Computed values

Compound; Symmetry; Method; Result
cubic MnSc2O4; No. 227; DFT (PBE); V/N 12.5 Å³ per atom
orthorhombic NaCo4Se4; No. 25; DFT (r2SCAN); "largest atomic magnetic moment 2.13 Bohr magnetons; Js 0.00 T; absolute DOS spin polarization at EF 0.0 %; energetic preference for ferromagnetism over the lowest-lying alternative ordering -14 meV per magnetic atom"
tetragonal CaZn2N2; No. 139; DFT (r2SCAN); V/N 12.8 Å³ per atom
cubic LiNiGa2; No. 225; DFT (r2SCAN); computed energy band gap 0.00 eV